C2MgN2Ti3 (R-3m) | r²SCAN | ρ_calc: 4.59 g/cm^3 | energy above the convex hull of competing phases: 22 meV atom⁻¹ | atomization energy per atom: 6.33 eV per atom | D(EF): 0.07 per eV per atom
O8Se2Sn (P-3) | r²SCAN+rVV10 | ρ_calc: 4.44 g/cm^3 | energy above the convex hull of competing phases: 52 meV atom⁻¹ | atomization energy per atom: 3.81 eV per atom
BiPd2 (I4/mmm) | r²SCAN | ρ_calc: 12.56 g/cm^3 | energy above the convex hull of competing phases: 31 meV atom⁻¹ | atomization energy per atom: 3.73 eV per atom | D(EF): 0.39 per eV per atom
BaTi(PO4)2 (C2/m) | r²SCAN+rVV10 | ρ_calc: 3.82 g/cm^3 | energy above the convex hull of competing phases: -33 meV atom⁻¹ | atomization energy per atom: 6.08 eV per atom